Relaxed structures from a DFT study of interstitial H near the interface of SiO2 on Si(001) (model 2)

They can include metastable forms and reference structures, such as a clean host or a free molecule. Learned potentials proposed many of the starting structures, and made any amorphous part.

A periodic cell (H7O84Si167, charge -1), relaxed in r2SCAN:
258
Lattice="12.1738 0 0 0 12.1738 0 0.0833 -0.0539 29.9199" pbc="T T T"
H 12.118 8.185 0.052
Si 9.066 6.964 0.21
Si 7.022 10.754 0.545
Si 4.093 5.254 0.661
O 7.846 7.943 0.668
Si 0.934 0.414 0.803
O 8.602 5.583 0.917
H 3.526 1.243 1.103
Si 10.048 3.016 1.083
O 3.839 6.804 1.052
Si 11.16 7.769 1.092
O 2.041 11.431 1.142
Si 4.912 1.77 1.214
Si 0.009 4.11 1.226
Si 10.905 11.653 1.251
Si 7.308 8.853 1.945
O 2.976 9.113 1.881
Si 6.141 0.065 2.214
Si 8.725 4.604 2.227
Si 1.125 2.344 2.288
Si 4.728 3.77 2.364
Si 3.527 7.661 2.41
Si 9.912 1.16 2.473
Si 12.044 6.083 2.466
Si 10.987 9.67 2.464
Si 2.506 10.576 2.457
Si 6.728 4.293 3.53
Si 5.574 8.015 3.502
Si 7.921 0.68 3.634
Si 9.023 9.209 3.621
Si 4.342 11.514 3.615
Si 2.945 3.022 3.673
Si 1.784 6.696 3.706
Si 10.258 5.478 3.819
Si 0.626 10.243 3.828
Si 11.636 1.829 3.867
Si 6.117 6.146 4.895
Si 3.665 1.185 4.973
Si 7.298 2.5 4.987
Si 2.38 4.857 5.047
Si 9.625 7.371 5.045
Si 4.926 9.732 5.013
Si 8.48 11.015 5.019
Si 0.035 12.129 5.129
Si 10.96 3.675 5.153
Si 1.208 8.452 5.168
Si 5.474 1.856 6.347
Si 4.276 5.503 6.306
Si 1.88 0.592 6.416
Si 9.099 3.062 6.424
Si 7.841 6.73 6.405
Si 11.486 7.915 6.434
Si 3.087 9.122 6.4
Si 6.689 10.384 6.402
Si 10.32 11.57 6.406
Si 0.603 4.298 6.482
Si 6.079 0.038 7.736
Si 4.868 3.685 7.714
Si 3.66 7.3 7.74
Si 9.722 1.226 7.765
Si 1.237 2.429 7.77
Si 8.487 4.902 7.765
Si 12.128 6.118 7.817
Si 7.263 8.56 7.769
Si 10.922 9.759 7.783
Si 2.469 10.95 7.772
Si 7.899 0.618 9.111
Si 11.57 1.818 9.119
Si 3.053 3.072 9.117
Si 6.67 4.283 9.124
Si 1.817 6.75 9.122
Si 5.44 7.952 9.125
Si 9.09 9.157 9.128
Si 0.608 10.368 9.114
Si 4.274 11.608 9.123
Si 10.303 5.499 9.156
Si 12.184 0 10.507
Si 3.648 1.241 10.499
Si 7.263 2.424 10.467
Si 10.931 3.641 10.468
Si 2.428 4.91 10.457
Si 6.072 6.137 10.467
Si 9.709 7.357 10.493
Si 1.207 8.573 10.508
Si 4.85 9.791 10.488
Si 8.511 10.987 10.495
Si 9.095 3 11.804
Si 0.588 4.304 11.794
Si 4.253 5.529 11.82
Si 7.876 6.777 11.837
Si 6.674 10.408 11.838
Si 1.838 0.613 11.885
Si 5.454 1.844 11.882
Si 11.527 7.984 11.859
Si 3.026 9.228 11.868
Si 10.359 11.541 11.868
Si 1.234 2.498 13.148
Si 8.459 4.869 13.061
Si 12.1 6.119 13.139
Si 3.656 7.377 13.146
Si 9.716 1.181 13.198
Si 4.862 3.713 13.201
Si 7.344 8.647 13.217
Si 6.007 -0.006 13.258
Si 10.967 9.769 13.334
Si 2.403 10.985 13.354
Si 10.208 5.497 14.42
Si 1.761 6.828 14.403
Si 11.582 1.876 14.463
Si 3.03 3.134 14.544
Si 6.724 4.309 14.525
Si 5.5 8.014 14.495
Si 7.873 0.531 14.559
Si 9.139 9.165 14.707
Si 0.592 10.371 14.791
Si 4.232 11.569 14.752
Si 7.407 2.444 15.803
Si 10.911 3.701 15.752
Si 2.439 5.073 15.753
Si 6.352 6.264 15.798
Si 9.449 7.141 15.924
Si 12.144 0.201 15.998
Si 3.638 1.36 15.978
Si 1.066 8.372 16.055
Si 4.819 9.628 16.099
Si 8.486 11.003 16.122
O 7.853 6.711 16.412
Si 0.345 4.927 16.924
Si 4.199 6.13 16.988
Si 10.099 0.272 17.22
Si 5.58 2.05 17.164
Si 9.34 2.604 17.158
Si 3.172 8.294 17.291
Si 1.76 0.998 17.366
Si 11.588 7.081 17.414
Si 6.695 10.07 17.508
O 5.444 3.492 17.909
H 2.153 12.034 18.236
O 5.96 1.002 18.348
O 0.519 4.087 18.34
H 0.538 7.25 18.445
O 9.045 3.311 18.632
Si 4.357 4.476 18.598
O 10.418 7.242 18.651
Si 1.564 2.938 18.787
O 10.545 9.887 18.782
O 3.046 3.574 18.882
O 3.057 8.554 18.925
Si 5.969 11.704 19.006
Si 10.654 11.444 19.245
Si 7.043 8.624 19.444
O 6.376 7.118 19.47
Si 10.156 8.518 19.575
O 4.488 11.435 19.628
O 12.156 11.765 19.814
O 4.962 4.932 20.03
O 8.585 8.565 19.969
Si 9.102 3.084 20.232
O 7.019 11.711 20.244
O 1.112 2.621 20.306
Si 3.034 8.302 20.526
H 6.276 9.329 20.496
O 9.652 11.699 20.505
O 8.255 1.779 20.639
O 10.644 2.814 20.633
Si 5.494 6.34 20.604
O 11.103 8.555 20.885
O 2.34 -0.001 20.954
Si 8.269 0.208 20.999
O 4.198 7.252 20.988
O 1.567 7.826 21.021
Si 3.683 11.261 21.014
O 8.462 4.327 21.067
Si 0.748 12.022 21.225
O 3.321 9.711 21.254
Si 12.065 2.591 21.352
Si 0.094 7.792 21.692
O 11.803 6.239 21.765
O 6.454 5.914 21.854
O 12.226 1.107 21.99
O 0.612 10.758 22.198
O 4.629 11.707 22.245
Si 7.439 4.693 22.283
H 8.137 0.01 22.444
O 12.2 3.701 22.503
O 6.614 3.349 22.701
Si 12.017 5.221 22.987
O 0.086 8.481 23.184
Si 12.211 10.068 23.521
O 8.254 5.144 23.619
O 1.181 5.72 23.726
Si 4.62 -0.005 23.784
O 4.98 1.564 23.798
O 10.716 10.653 23.778
Si 6.16 2.616 24.073
O 10.819 5.361 24.051
O 3.147 11.88 24.398
Si 9.457 4.766 24.638
O 9.636 3.153 24.738
O 5.716 11.398 24.674
O 7.397 1.831 24.786
O 0.981 10.41 24.807
O 8.217 10.634 24.786
O 5.595 6.364 24.928
O 3.266 5.138 25.017
O 6.336 8.876 24.967
Si 9.752 11.059 25.009
O 5.574 3.746 25.064
O 9.722 0.506 25.203
Si 1.686 5.361 25.198
Si 8.895 1.886 25.416
Si 6.743 10.385 25.37
Si 2.38 10.928 25.448
Si 4.785 5.077 25.477
O 0.991 3.952 25.639
Si 6.049 7.589 25.879
O 3.32 9.674 25.862
O 9.216 5.418 26.104
O 1.331 6.596 26.194
O 10.317 10.154 26.224
O 2.906 2.396 26.63
O 7.378 7.206 26.714
O 0.443 1.529 26.817
Si 1.373 2.88 26.798
O 2.119 11.705 26.84
O 4.867 7.896 26.939
O 8.795 2.198 26.999
O 6.695 10.523 27.004
O 4.776 5.155 27.094
H 3.629 2.677 27.202
Si 8.289 6.005 27.289
Si 3.736 8.987 27.277
O 12.024 8.478 27.483
Si 1.106 7.414 27.578
Si 11.129 9.848 27.573
Si 0.902 0.198 27.658
O 7.331 4.793 27.803
O 2.431 8.29 27.93
O 12.003 11.183 27.864
O 5.431 2.917 28.082
O 1.111 3.664 28.172
Si 5.785 4.506 28.159
O 5.5 0.29 28.26
O 4.414 10.055 28.303
Si 5.832 10.863 28.362
O 9.289 0.137 28.487
Si 8.884 1.707 28.52
O 9.158 6.608 28.521
O 0.915 6.266 28.723
O 10.002 9.767 28.762
Si 5.864 1.669 29.037
O 1.291 0.717 29.147
O 7.461 1.81 29.273
Si 1.298 4.779 29.305
O 9.875 2.643 29.389
O 5.479 5.14 29.604
Si 9.392 11.082 29.58
O 2.876 4.717 29.736

A periodic cell (H7O84Si167, charge +1), relaxed in r2SCAN:
258
Lattice="12.1738 0 0 0 12.1738 0 0.0833 -0.0539 29.9199" pbc="T T T"
H 12.114 8.196 0.05
Si 9.058 6.982 0.214
Si 7.013 10.769 0.539
Si 4.079 5.268 0.659
O 7.839 7.962 0.669
Si 0.922 0.426 0.8
O 8.59 5.605 0.928
H 3.513 1.252 1.12
Si 10.041 3.031 1.087
O 3.825 6.817 1.052
Si 11.154 7.783 1.088
O 2.031 11.446 1.143
Si 4.898 1.783 1.213
Si 12.175 4.124 1.22
Si 10.896 11.668 1.249
Si 7.297 8.871 1.94
O 2.966 9.126 1.887
Si 6.134 0.08 2.208
Si 8.714 4.616 2.226
Si 1.114 2.357 2.283
Si 4.716 3.783 2.362
Si 3.517 7.673 2.407
Si 9.904 1.173 2.475
Si 12.035 6.095 2.461
Si 10.98 9.684 2.459
Si 2.498 10.591 2.453
Si 6.716 4.303 3.525
Si 5.566 8.026 3.496
Si 7.912 0.693 3.629
Si 9.016 9.222 3.613
Si 4.338 11.527 3.608
Si 2.934 3.032 3.668
Si 1.773 6.705 3.7
Si 10.251 5.489 3.815
Si 0.616 10.255 3.824
Si 11.629 1.842 3.865
Si 6.107 6.156 4.886
Si 3.657 1.195 4.965
Si 7.289 2.511 4.98
Si 2.37 4.866 5.04
Si 9.618 7.383 5.034
Si 4.918 9.741 5.004
Si 8.473 11.027 5.009
Si 10.952 3.687 5.148
Si 0.029 12.14 5.122
Si 1.199 8.462 5.159
Si 5.466 1.866 6.337
Si 4.267 5.513 6.295
Si 1.873 0.601 6.408
Si 9.09 3.073 6.417
Si 7.833 6.742 6.39
Si 11.477 7.925 6.422
Si 3.079 9.131 6.389
Si 6.682 10.393 6.389
Si 10.312 11.579 6.395
Si 0.594 4.307 6.476
Si 6.073 0.046 7.721
Si 4.857 3.695 7.702
Si 3.651 7.309 7.725
Si 9.718 1.234 7.754
Si 1.227 2.437 7.76
Si 8.479 4.917 7.751
Si 12.121 6.13 7.807
Si 7.257 8.568 7.754
Si 10.916 9.768 7.768
Si 2.462 10.958 7.76
Si 7.893 0.621 9.096
Si 11.562 1.822 9.111
Si 3.041 3.081 9.104
Si 6.662 4.299 9.104
Si 10.297 5.504 9.143
Si 1.811 6.76 9.11
Si 5.432 7.962 9.106
Si 9.085 9.16 9.111
Si 0.598 10.378 9.099
Si 4.267 11.619 9.104
Si 7.265 2.437 10.435
Si 2.415 4.918 10.444
Si 12.177 0.002 10.499
Si 3.637 1.247 10.479
Si 10.926 3.648 10.454
Si 6.055 6.149 10.45
Si 9.711 7.368 10.48
Si 1.2 8.584 10.491
Si 4.842 9.801 10.465
Si 8.517 10.988 10.477
Si 5.45 1.874 11.836
Si 9.091 2.996 11.781
Si 0.582 4.3 11.782
Si 4.241 5.532 11.806
Si 7.871 6.769 11.81
Si 3.019 9.248 11.847
Si 6.664 10.416 11.815
Si 1.833 0.617 11.873
Si 11.529 7.989 11.85
Si 10.353 11.541 11.866
Si 8.435 4.859 13.034
Si 1.227 2.494 13.136
Si 12.101 6.12 13.123
Si 3.626 7.389 13.113
Si 6.05 0.038 13.2
Si 9.714 1.187 13.183
Si 4.859 3.717 13.182
Si 7.366 8.662 13.181
Si 10.985 9.77 13.332
Si 2.408 10.991 13.345
Si 11.58 1.861 14.447
Si 10.198 5.464 14.38
Si 1.768 6.803 14.404
Si 5.493 7.968 14.449
Si 3.036 3.114 14.516
Si 6.714 4.301 14.519
Si 7.874 0.56 14.559
Si 9.128 9.196 14.694
Si 4.246 11.668 14.704
Si 0.599 10.401 14.813
Si 10.893 3.678 15.73
Si 2.465 5.035 15.732
Si 7.396 2.459 15.825
Si 6.339 6.25 15.801
Si 9.369 7.128 15.825
Si 5.224 9.818 15.805
Si 12.134 0.216 16.016
Si 3.633 1.396 16.012
Si 1.079 8.37 16.031
Si 8.494 11.033 16.116
O 7.84 6.703 16.427
Si 0.367 4.867 16.863
Si 4.237 6.034 17.018
Si 11.474 7.04 17.017
Si 5.593 2.02 17.205
Si 9.333 2.622 17.172
Si 10.097 0.299 17.251
Si 1.742 1.009 17.388
Si 6.756 10.004 17.573
Si 2.644 7.629 17.765
O 5.498 3.389 18.08
O 5.968 0.862 18.271
O 0.518 4.121 18.323
H 1.759 6.56 18.337
H 2.14 12.042 18.25
O 9.077 3.365 18.625
O 11.342 7.383 18.618
Si 4.379 4.411 18.655
Si 1.539 2.952 18.808
O 10.573 9.909 18.758
O 3.036 3.548 18.889
O 3.067 8.544 19.064
Si 5.946 11.631 19.05
Si 10.638 11.454 19.277
O 8.903 7.986 19.405
Si 7.329 8.41 19.354
Si 10.459 8.448 19.445
O 6.355 7.103 19.482
O 4.463 11.367 19.645
O 12.127 11.789 19.847
O 4.898 4.968 20.077
Si 9.094 3.071 20.225
O 1.073 2.649 20.315
O 6.967 11.681 20.299
O 8.214 1.757 20.518
H 7.047 9.231 20.548
O 9.59 11.652 20.502
O 10.618 2.741 20.637
Si 5.497 6.346 20.663
Si 3.048 8.309 20.685
O 2.324 -0.008 20.943
O 11.128 8.568 20.899
Si 8.232 0.217 21
O 8.471 4.302 21.077
O 4.246 7.285 21.105
O 1.578 7.811 21.136
Si 3.674 11.272 21.06
Si 0.74 12.02 21.259
Si 12.038 2.586 21.38
O 3.33 9.73 21.374
O 11.761 6.257 21.804
Si 0.084 7.796 21.774
O 6.494 5.905 21.861
O 0.066 1.111 22.023
O 0.604 10.745 22.21
O 4.629 11.785 22.246
Si 7.463 4.675 22.31
H 8.131 0.101 22.454
O 12.144 3.712 22.506
O 6.629 3.338 22.713
Si 12.002 5.227 23.02
O 12.213 8.501 23.244
O 8.282 5.145 23.626
Si 12.192 10.096 23.559
O 1.19 5.719 23.713
Si 4.612 0.029 23.805
O 4.966 1.597 23.838
O 10.705 10.699 23.784
Si 6.165 2.63 24.102
O 10.832 5.375 24.105
O 3.135 11.892 24.393
Si 9.466 4.77 24.672
O 5.708 11.413 24.671
O 7.399 1.835 24.801
O 9.64 3.157 24.754
O 0.971 10.44 24.828
O 8.208 10.664 24.784
O 5.592 6.389 24.928
O 3.273 5.145 25.005
O 6.337 8.895 24.965
Si 9.741 11.079 25.029
O 5.603 3.781 25.076
O 9.723 0.521 25.238
Si 1.695 5.369 25.195
Si 8.893 1.899 25.442
Si 6.736 10.404 25.374
Si 4.788 5.1 25.483
Si 2.38 10.947 25.463
O 0.993 3.963 25.63
Si 6.05 7.61 25.882
O 3.316 9.69 25.866
O 9.209 5.421 26.128
O 1.336 6.609 26.183
O 10.308 10.152 26.223
O 2.906 2.414 26.618
O 7.379 7.224 26.715
O 0.44 1.539 26.809
Si 1.372 2.889 26.79
O 4.869 7.916 26.943
O 2.126 11.726 26.853
O 8.779 2.225 27.017
O 6.687 10.542 27.006
O 4.768 5.177 27.099
H 3.624 2.677 27.205
Si 8.279 6.022 27.303
Si 3.732 8.999 27.281
O 12.022 8.487 27.48
Si 1.104 7.423 27.57
Si 11.127 9.855 27.572
Si 0.895 0.213 27.656
O 7.322 4.814 27.82
O 2.428 8.297 27.929
O 11.998 11.194 27.855
O 5.425 2.934 28.084
O 1.106 3.671 28.166
Si 5.776 4.523 28.164
O 5.489 0.306 28.262
O 4.405 10.069 28.309
Si 5.82 10.88 28.361
O 9.278 0.151 28.489
Si 8.871 1.72 28.532
O 9.153 6.626 28.53
O 0.907 6.275 28.713
O 10.001 9.778 28.765
Si 5.855 1.685 29.036
O 1.274 0.734 29.149
O 7.45 1.82 29.291
Si 1.289 4.79 29.293
O 9.867 2.652 29.4
O 5.468 5.15 29.613
Si 9.385 11.093 29.575
O 2.863 4.726 29.741

A periodic cell (H7O84Si167, charge +1), relaxed in HSE06:
258
Lattice="12.1738 0 0 0 12.1738 0 0.0833 -0.0539 29.9199" pbc="T T T"
H 12.106 8.161 0.074
Si 9.048 6.944 0.229
Si 7.03 10.748 0.552
Si 4.11 5.255 0.688
O 7.838 7.926 0.692
Si 0.934 0.406 0.84
O 8.598 5.573 0.957
Si 10.055 3.009 1.111
O 3.895 6.804 1.092
Si 11.146 7.748 1.11
H 3.528 1.228 1.173
Si 4.915 1.757 1.246
Si 0.015 4.098 1.237
O 2.046 11.43 1.176
Si 10.912 11.639 1.284
O 2.988 9.1 1.912
Si 7.312 8.846 1.958
Si 6.155 0.05 2.228
Si 1.13 2.338 2.309
Si 8.735 4.589 2.254
Si 4.742 3.759 2.385
Si 3.546 7.654 2.437
Si 9.925 1.148 2.501
Si 12.045 6.066 2.483
Si 10.993 9.649 2.483
Si 2.516 10.563 2.475
Si 5.591 8.007 3.527
Si 6.739 4.269 3.552
Si 9.031 9.188 3.634
Si 4.361 11.494 3.627
Si 7.933 0.659 3.65
Si 2.957 3.003 3.686
Si 1.793 6.674 3.713
Si 10.271 5.455 3.84
Si 0.636 10.217 3.842
Si 11.65 1.813 3.887
Si 6.132 6.125 4.905
Si 3.681 1.162 4.979
Si 7.309 2.474 5.001
Si 4.943 9.715 5.031
Si 8.495 10.992 5.029
Si 2.39 4.835 5.056
Si 9.636 7.349 5.053
Si 0.05 12.103 5.136
Si 10.972 3.652 5.17
Si 1.222 8.424 5.178
Si 4.291 5.476 6.309
Si 1.899 0.558 6.418
Si 5.487 1.826 6.354
Si 9.112 3.028 6.434
Si 7.857 6.7 6.412
Si 11.5 7.881 6.436
Si 3.105 9.089 6.408
Si 6.709 10.356 6.414
Si 10.339 11.535 6.409
Si 0.618 4.268 6.492
Si 6.096 0.008 7.739
Si 4.884 3.657 7.715
Si 3.682 7.265 7.745
Si 9.742 1.187 7.765
Si 1.255 2.393 7.767
Si 8.502 4.869 7.767
Si 12.141 6.086 7.821
Si 7.282 8.525 7.773
Si 10.939 9.721 7.781
Si 2.484 10.913 7.773
Si 7.922 0.574 9.107
Si 11.593 1.773 9.113
Si 3.071 3.033 9.11
Si 6.689 4.245 9.122
Si 1.835 6.709 9.117
Si 5.466 7.91 9.13
Si 9.113 9.111 9.126
Si 0.623 10.323 9.108
Si 4.294 11.563 9.116
Si 10.318 5.455 9.157
Si 2.445 4.869 10.448
Si 3.67 1.195 10.479
Si 7.296 2.383 10.451
Si 10.956 3.594 10.458
Si 6.102 6.095 10.473
Si 9.728 7.31 10.493
Si 1.228 8.527 10.501
Si 4.873 9.749 10.486
Si 8.522 10.935 10.486
Si 12.192 12.123 10.497
Si 5.492 1.779 11.842
Si 9.129 2.942 11.793
Si 0.613 4.246 11.784
Si 4.275 5.475 11.806
Si 11.552 7.928 11.85
Si 6.695 10.354 11.841
Si 1.858 0.552 11.85
Si 7.909 6.725 11.853
Si 3.047 9.18 11.856
Si 10.358 11.501 11.854
Si 1.241 2.418 13.113
Si 4.909 3.642 13.144
Si 8.528 4.81 13.059
Si 12.141 6.066 13.135
Si 3.693 7.33 13.131
Si 9.708 1.124 13.202
Si 7.347 8.592 13.232
Si 6.045 12.125 13.246
Si 10.964 9.716 13.295
Si 2.431 10.938 13.329
Si 11.594 1.787 14.434
Si 3.089 2.99 14.448
Si 10.288 5.404 14.449
Si 1.825 6.743 14.391
Si 6.769 4.222 14.47
Si 5.5 7.946 14.525
Si 7.872 0.503 14.594
Si 9.14 9.159 14.7
Si 0.575 10.372 14.72
Si 4.267 11.519 14.717
Si 2.517 4.913 15.632
Si 6.425 6.164 15.74
Si 7.402 2.432 15.845
Si 10.965 3.58 15.772
Si 9.425 7.093 15.838
Si 1.07 8.373 15.935
Si 12.135 0.141 15.999
Si 3.663 1.276 15.96
Si 4.902 9.62 16.099
Si 8.49 10.97 16.154
O 7.897 6.618 16.404
Si 0.614 4.448 16.938
Si 4.374 5.663 16.903
Si 11.465 7.256 17.135
Si 10.098 0.261 17.241
Si 5.585 1.928 17.196
Si 9.347 2.585 17.186
H 3.74 7.093 17.227
Si 1.78 0.89 17.326
Si 3.048 8.615 17.274
O 12.165 5.844 17.556
Si 6.77 9.926 17.558
O 6.086 0.739 18.163
O 5.339 3.189 18.201
H 2.154 11.929 18.208
Si 1.437 2.964 18.512
O 11.315 8.016 18.547
O 9.119 3.344 18.643
Si 4.282 4.269 18.759
O 2.944 8.618 18.886
Si 6.033 11.564 19.034
O 2.875 3.539 19.051
O 9.94 10.139 19.14
Si 7.268 8.349 19.348
Si 10.496 11.637 19.396
O 6.247 7.071 19.453
O 8.825 7.841 19.45
Si 10.24 8.624 19.565
O 4.529 11.398 19.623
O 0.438 2.919 19.777
O 12.062 11.687 19.855
O 4.824 4.93 20.113
Si 8.886 3.192 20.246
O 7.062 11.672 20.277
O 7.886 1.955 20.506
Si 2.926 8.369 20.511
O 9.639 0.041 20.639
Si 5.369 6.358 20.636
H 6.996 9.162 20.554
O 2.32 0.033 20.793
O 4.066 7.29 20.919
O 1.438 7.941 20.942
Si 8.121 0.447 21.036
O 10.296 2.877 20.959
O 8.219 4.484 20.963
O 10.971 8.658 20.989
Si 3.658 11.303 20.983
Si 11.879 2.753 21.202
O 3.263 9.76 21.221
Si 0.746 12.107 21.179
Si 12.197 7.917 21.742
O 0.164 1.315 21.768
O 11.738 6.378 21.812
O 6.303 6 21.91
O 4.55 11.758 22.232
O 0.116 3.859 22.28
Si 7.331 4.789 22.302
O 0.642 10.98 22.298
H 7.952 0.326 22.484
O 6.566 3.429 22.75
Si 12.008 5.286 22.96
O 0.121 8.641 23.19
O 8.246 5.226 23.565
Si 12.223 10.217 23.577
O 1.146 5.774 23.736
Si 4.604 0.023 23.784
O 4.967 1.586 23.767
O 10.713 10.751 23.807
O 10.8 5.305 24.009
Si 6.107 2.66 24.104
O 3.155 11.918 24.438
Si 9.413 4.802 24.618
O 5.726 11.399 24.608
O 9.542 3.192 24.748
O 7.331 1.88 24.833
O 8.21 10.637 24.793
O 0.976 10.506 24.872
O 3.225 5.231 25.036
O 5.594 6.366 24.968
O 6.32 8.885 24.968
Si 9.726 11.105 25.041
O 5.479 3.762 25.084
O 9.654 0.548 25.223
Si 1.642 5.406 25.215
Si 6.726 10.396 25.36
Si 8.832 1.927 25.453
Si 4.733 5.11 25.514
Si 2.388 10.991 25.508
O 0.965 3.986 25.639
Si 6.037 7.609 25.898
O 3.304 9.722 25.906
O 9.178 5.481 26.07
O 1.263 6.628 26.209
O 10.315 10.202 26.241
O 2.905 2.46 26.558
O 7.362 7.251 26.745
Si 1.376 2.916 26.792
O 0.444 1.569 26.858
O 4.842 7.914 26.938
O 2.138 11.773 26.892
O 8.772 2.22 27.036
O 6.652 10.556 26.986
O 4.729 5.161 27.128
H 3.616 2.627 27.181
Si 8.262 6.029 27.288
Si 3.722 9.002 27.303
O 12.014 8.512 27.512
Si 1.082 7.437 27.601
Si 11.127 9.885 27.589
Si 0.898 0.238 27.696
O 7.295 4.812 27.767
O 2.417 8.299 27.94
O 12.008 11.214 27.875
O 5.418 2.916 28.1
O 1.17 3.699 28.173
Si 5.763 4.506 28.163
O 5.482 0.292 28.294
O 4.416 10.047 28.339
Si 5.823 10.87 28.371
O 9.287 0.16 28.529
O 9.13 6.584 28.542
Si 8.869 1.722 28.554
O 0.911 6.284 28.743
O 10.004 9.796 28.776
Si 5.851 1.673 29.058
O 1.273 0.735 29.193
O 7.444 1.811 29.301
Si 1.306 4.801 29.32
O 9.856 2.654 29.426
O 5.481 5.119 29.621
Si 9.395 11.096 29.605
O 2.864 4.749 29.805
